Simulation summary

According to harmonic transition-state theory on RPBE//rev-vdW-DF2, CHNCH* dissociation to CHNC* + H* at the (111) surface of iridium has a log₁₀ of the forward rate constant kf (s⁻¹) at 200 °C of 7.2, a log₁₀ of the forward rate constant kf (s⁻¹) at 300 °C of 8.3, a log₁₀ of the forward rate constant kf (s⁻¹) at 400 °C of 9.0 and a log10 of the reverse rate constant in s⁻¹ at 300 °C, per site at unit coverages of 7.6.
According to harmonic transition-state theory on optB88-vdW//rev-vdW-DF2, CH3CCH* dissociation to CH3CC* + H* at the (321) surface of molybdenum (remark: the same calculation in rev-vdW-DF2 missed its lab check on barriers) has a log₁₀ of the forward rate constant kf (s⁻¹) at 200 °C of 6.6, a log₁₀ of the forward rate constant kf (s⁻¹) at 300 °C of 7.7, a log₁₀ of the forward rate constant kf (s⁻¹) at 400 °C of 8.6, a log10 of the reverse rate constant in s⁻¹ at 300 °C, per site at unit coverages of 4.0 and a log10 of the reactive sticking probability at 300 °C of 0.0.
According to harmonic transition-state theory on optB88-vdW//rev-vdW-DF2, cyclo[C(CH2CH3)CH2CH2CH2CH2]* → cyclo[C(CH2CH3)CH2CH2CH2CH]* + H* on Rh(111) (remark: the same calculation in rev-vdW-DF2 missed its lab check on barriers) has a log₁₀ of the forward rate constant kf (s⁻¹) at 200 °C of 10.3, a log₁₀ of the forward rate constant kf (s⁻¹) at 300 °C of 10.7, a log₁₀ of the forward rate constant kf (s⁻¹) at 400 °C of 11.0 and a log10 of the reverse rate constant in s⁻¹ at 300 °C, per site at unit coverages of 6.3.
At the harmonic transition-state theory on RPBE//rev-vdW-DF2 level, cleavage of oxygen from surface-bound CO2, with CO and O both staying adsorbed, on NbSi2(10-12) terminated by silicon (remark: the surface itself rearranges; the reactant is unbound in this method, so this means little) shows a log₁₀ of the forward rate constant kf (s⁻¹) at 200 °C of 9.5, a log₁₀ of the forward rate constant kf (s⁻¹) at 300 °C of 10.1 and a log₁₀ of the forward rate constant kf (s⁻¹) at 400 °C of 10.5.
According to harmonic transition-state theory on RPBE//rev-vdW-DF2, H loss from SiHCl3* to give SiCl3* and H* on the Si-terminated (210) facet of HfSi (axis convention b < c < a) (remark: it probably has a faster way to split) has a log₁₀ of the forward rate constant kf (s⁻¹) at 200 °C of 12.6, a log₁₀ of the forward rate constant kf (s⁻¹) at 300 °C of 12.6, a log₁₀ of the forward rate constant kf (s⁻¹) at 400 °C of 12.6, a log10 of the reverse rate constant in s⁻¹ at 300 °C, per site at unit coverages of 9.0 and a log10 of the reactive sticking probability at 300 °C of -0.2.
According to harmonic transition-state theory on r2SCAN+rVV10//rev-vdW-DF2, the reaction Al(N(CH3)2)2(Me-amd)* → Al(N(CH3)2)2* + Me-amd* on Al-terminated RuAl(100) (Me-amd: N,N'-dimethylacetamidinate) (remark: the same calculation in rev-vdW-DF2 missed its lab check on barriers; the saddle is mainly another motion than the bond's breaking) has a log₁₀ of the forward rate constant kf (s⁻¹) at 200 °C of 4.7, a log₁₀ of the forward rate constant kf (s⁻¹) at 300 °C of 6.3, a log₁₀ of the forward rate constant kf (s⁻¹) at 400 °C of 7.5, a log10 of the reverse rate constant in s⁻¹ at 300 °C, per site at unit coverages of 3.4 and a log10 of the reactive sticking probability at 300 °C of 0.0.
According to harmonic transition-state theory on optB88-vdW//rev-vdW-DF2, CCHCO* dissociation into CHC* and CO* on Ru(0001) (remark: the same calculation in rev-vdW-DF2 missed its lab check on barriers) has a log₁₀ of the forward rate constant kf (s⁻¹) at 200 °C of 4.8, a log₁₀ of the forward rate constant kf (s⁻¹) at 300 °C of 6.4, a log₁₀ of the forward rate constant kf (s⁻¹) at 400 °C of 7.6 and a log10 of the reverse rate constant in s⁻¹ at 300 °C, per site at unit coverages of -0.5.
At the harmonic transition-state theory on rev-vdW-DF2 level, Ir(CO)3(ads) → Ir(CO)2(ads) + CO(ads) on mixed-terminated (Al/Ir) IrAl(110) (remark: this method missed its lab check on barriers) shows a log₁₀ of the forward rate constant kf (s⁻¹) at 200 °C of 11.4, a log₁₀ of the forward rate constant kf (s⁻¹) at 300 °C of 11.6, a log₁₀ of the forward rate constant kf (s⁻¹) at 400 °C of 11.8 and a log10 of the reverse rate constant in s⁻¹ at 300 °C, per site at unit coverages of 6.5.
According to harmonic transition-state theory on RPBE//rev-vdW-DF2, the reaction Ta((CH3)3CN)* → Ta(CH3C(CH2)(CH3)N)* + H* on Al-terminated Al3Ta(110) (remark: the barrier may be too low, as DFT didn't follow the whole path) has a log₁₀ of the forward rate constant kf (s⁻¹) at 200 °C of 1.8, a log₁₀ of the forward rate constant kf (s⁻¹) at 300 °C of 3.6, a log₁₀ of the forward rate constant kf (s⁻¹) at 400 °C of 4.9 and a log10 of the reverse rate constant in s⁻¹ at 300 °C, per site at unit coverages of 9.7.
At the harmonic transition-state theory on rev-vdW-DF2 level, CoCl2* dissociation to CoCl* + Cl* at the (0001) surface of cobalt (remark: this method missed its lab check on barriers; it probably has a faster way to split) shows a log₁₀ of the forward rate constant kf (s⁻¹) at 200 °C of 10.1, a log₁₀ of the forward rate constant kf (s⁻¹) at 300 °C of 10.5, a log₁₀ of the forward rate constant kf (s⁻¹) at 400 °C of 10.9, a log10 of the reverse rate constant in s⁻¹ at 300 °C, per site at unit coverages of 10.8 and a log10 of the reactive sticking probability at 300 °C of 0.0.
According to harmonic transition-state theory on RPBE//rev-vdW-DF2, the reaction Ta(N(CH3)2)3(NH)* → Ta(HN(CH3)2)(N(CH3)2)2N* on N-terminated ε-TaN(10-11) has a log₁₀ of the forward rate constant kf (s⁻¹) at 200 °C of 0.5, a log₁₀ of the forward rate constant kf (s⁻¹) at 300 °C of 2.7, a log₁₀ of the forward rate constant kf (s⁻¹) at 400 °C of 4.3 and a log10(k_−1/s⁻¹), reverse step, T = 300 °C of 4.1.
At the harmonic transition-state theory on optB88-vdW//rev-vdW-DF2 level, the Langmuir–Hinshelwood step NH3* + O* → NH2* + OH* on the Al-terminated (110) face of γ-TiAl (remark: the same calculation in rev-vdW-DF2 missed its lab check on barriers; the surface itself rearranges; a lower minimum lies just before the saddle) shows a log10(kf/s⁻¹) at 200 °C, per site at unit coverages of -0.4, a log10(kf/s⁻¹) at 300 °C, per site at unit coverages of 1.8 and a log10(kf/s⁻¹) at 400 °C, per site at unit coverages of 3.2.
According to harmonic transition-state theory on rev-vdW-DF2, Ni(cyclo[CCHCHCHCH])(CH2CHCH2)* → Ni(CH2CHCH2)* + cyclo[CCHCHCHCH]* on the Al/Ni-terminated NiAl(110) surface (remark: this method missed its lab check on barriers) has a log₁₀ of the forward rate constant kf (s⁻¹) at 200 °C of 6.2, a log₁₀ of the forward rate constant kf (s⁻¹) at 300 °C of 7.5, a log₁₀ of the forward rate constant kf (s⁻¹) at 400 °C of 8.4 and a log10 of the reverse rate constant in s⁻¹ at 300 °C, per site at unit coverages of 9.4.
According to harmonic transition-state theory on optB88-vdW//rev-vdW-DF2, the reaction RhCp(CO)2* → Rh(cyclo[CCHCHCHCH])(CO)2* + H* on Al/Rh-terminated RhAl(110) (remark: the same calculation in rev-vdW-DF2 missed its lab check on barriers) has a log₁₀ of the forward rate constant kf (s⁻¹) at 200 °C of 4.8, a log₁₀ of the forward rate constant kf (s⁻¹) at 300 °C of 6.2, a log₁₀ of the forward rate constant kf (s⁻¹) at 400 °C of 7.2, a log10 of the reverse rate constant in s⁻¹ at 300 °C, per site at unit coverages of 4.6 and a log10 of the reactive sticking probability at 300 °C of 0.0.
According to harmonic transition-state theory on optB88-vdW//rev-vdW-DF2, the reaction W((CH3)3CN)2(N(CH3)2)2* → W((CH3)3CN)2(N(CH3)2)* + N(CH3)2* on W(110) (remark: the same calculation in rev-vdW-DF2 missed its lab check on barriers) has a log₁₀ of the forward rate constant kf (s⁻¹) at 200 °C of 11.9, a log₁₀ of the forward rate constant kf (s⁻¹) at 300 °C of 12.2, a log₁₀ of the forward rate constant kf (s⁻¹) at 400 °C of 12.5, a log10 of the reverse rate constant in s⁻¹ at 300 °C, per site at unit coverages of 3.3 and a log10 of the reactive sticking probability at 300 °C of 0.0.
At the harmonic transition-state theory on optB88-vdW//rev-vdW-DF2 level, the reaction Mo((CH3)3CNH)N* → Mo((CH3)3CN)N* + H* on Mo/N-terminated β-Mo2N(001) (remark: the same calculation in rev-vdW-DF2 missed its lab check on barriers) shows a log₁₀ of the forward rate constant kf (s⁻¹) at 200 °C of 3.2, a log₁₀ of the forward rate constant kf (s⁻¹) at 300 °C of 5.0 and a log₁₀ of the forward rate constant kf (s⁻¹) at 400 °C of 6.2.
According to harmonic transition-state theory on rev-vdW-DF2, the splitting of surface-bound PF into adsorbed fluorine and phosphorus atoms on Al/Co-terminated CoAl(110) (remark: this method missed its lab check on barriers; the saddle is mainly another motion than the bond's breaking) has a log₁₀ of the forward rate constant kf (s⁻¹) at 200 °C of 10.8, a log₁₀ of the forward rate constant kf (s⁻¹) at 300 °C of 11.1, a log₁₀ of the forward rate constant kf (s⁻¹) at 400 °C of 11.3 and a log10 of the reverse rate constant in s⁻¹ at 300 °C, per site at unit coverages of 7.2.
According to harmonic transition-state theory on optB88-vdW//rev-vdW-DF2, the reaction Ni(Me-amd)* → Ni* + Me-amd* on Ni/Si-terminated NiSi(111) (Me-amd: N,N'-dimethylacetamidinate) (remark: the same calculation in rev-vdW-DF2 missed its lab check on barriers) has a log₁₀ of the forward rate constant kf (s⁻¹) at 200 °C of 5.8, a log₁₀ of the forward rate constant kf (s⁻¹) at 300 °C of 6.9, a log₁₀ of the forward rate constant kf (s⁻¹) at 400 °C of 7.7 and a log10 of the reverse rate constant in s⁻¹ at 300 °C, per site at unit coverages of 7.2.
According to harmonic transition-state theory on RPBE//rev-vdW-DF2, the surface dissociation step CH3NCHC* + * → CH2NCHC* + H* on Co/Si-terminated CoSi(100) has a log₁₀ of the forward rate constant kf (s⁻¹) at 200 °C of -1.7, a log₁₀ of the forward rate constant kf (s⁻¹) at 300 °C of 0.8, a log₁₀ of the forward rate constant kf (s⁻¹) at 400 °C of 2.6 and a log10 of the reverse rate constant in s⁻¹ at 300 °C, per site at unit coverages of 10.0.
According to harmonic transition-state theory on optB88-vdW//rev-vdW-DF2, the reaction Al(N(CH3)2)(CH3)* → Al(N(CH3)2)* + CH3* on Al/Sc-terminated Al3Sc(111) (remark: the same calculation in rev-vdW-DF2 missed its lab check on barriers) has a log₁₀ of the forward rate constant kf (s⁻¹) at 200 °C of -1.2, a log₁₀ of the forward rate constant kf (s⁻¹) at 300 °C of 1.3, a log₁₀ of the forward rate constant kf (s⁻¹) at 400 °C of 3.0 and a log10 of the reverse rate constant in s⁻¹ at 300 °C, per site at unit coverages of 6.6.
At the harmonic transition-state theory on r2SCAN+rVV10//rev-vdW-DF2 level, Co(CO)(NO)(a) → Co(NO)(a) + CO(a) at the Si-terminated CoSi2(111) surface (remark: the same calculation in rev-vdW-DF2 missed its lab check on barriers; no saddle, as the path falls straight to the products) shows a log₁₀ of the forward rate constant kf (s⁻¹) at 200 °C of 6.1, a log₁₀ of the forward rate constant kf (s⁻¹) at 300 °C of 7.5, a log₁₀ of the forward rate constant kf (s⁻¹) at 400 °C of 8.5 and a log10 of the reverse rate constant in s⁻¹ at 300 °C, per site at unit coverages of -0.2.
At the harmonic transition-state theory on r2SCAN+rVV10//rev-vdW-DF2 level, the reaction IrH(PF3)3* → Ir(PF3)3* + H* on Si-terminated IrSi(011) (axes b < a < c) (remark: the same calculation in rev-vdW-DF2 missed its lab check on barriers) shows a log₁₀ of the forward rate constant kf (s⁻¹) at 200 °C of 13.0, a log₁₀ of the forward rate constant kf (s⁻¹) at 300 °C of 13.1, a log₁₀ of the forward rate constant kf (s⁻¹) at 400 °C of 13.1 and a log10 of the reverse rate constant in s⁻¹ at 300 °C, per site at unit coverages of 8.1.
According to harmonic transition-state theory on optB88-vdW//rev-vdW-DF2, the elementary step HCl* → Cl* + H* over the silicon-terminated (112) facet of tetragonal MoSi2 with fluorine preadsorbed at 9.7 atoms nm⁻² (supercell area of 1.24 nm²) (remark: the same calculation in rev-vdW-DF2 missed its lab check on clean surfaces' barriers; the surface itself rearranges; may include a further rebuilding of the surface) has a log₁₀ of the forward rate constant kf (s⁻¹) at 200 °C of 6.0, a log₁₀ of the forward rate constant kf (s⁻¹) at 300 °C of 7.0 and a log₁₀ of the forward rate constant kf (s⁻¹) at 400 °C of 7.7.
At the harmonic transition-state theory on RPBE//rev-vdW-DF2 level, CH3C(O)NC* dissociation into CH3CO* and CN* on Cu(111) shows a log₁₀ of the forward rate constant kf (s⁻¹) at 200 °C of -2.0, a log₁₀ of the forward rate constant kf (s⁻¹) at 300 °C of 0.6, a log₁₀ of the forward rate constant kf (s⁻¹) at 400 °C of 2.5 and a log10 of the reverse rate constant in s⁻¹ at 300 °C, per site at unit coverages of 2.7.